Calculated properties

The O_{i} defect in C-type yttrium sesquioxide (charge +1, spin 1/2, about C1 symmetry, nucleus: O with 4 Y at 2.25 to 2.32 Å, 2.75 Å from the atom with the most spin) was studied in PBEsol on HSE06 geometries, where its ¹⁷O Fermi contact term equals -1.49 MHz, its ¹⁷O axial hyperfine parameter b with A∥ = a + 2b equals -6.60 MHz, its ¹⁷O quadrupolar coupling constant CQ equals -0.98 MHz and its net unpaired spin inside the atomic Voronoi polyhedron equals 0.042 electrons.
butanal adsorbed on bare Mo(110) (coverage 0.89 per nm², intact) was studied in r2SCAN+rVV10, where its Bader net charge on the adsorbed molecule or its fragments equals -1.02 e and its ΔΦ equals -0.62 eV.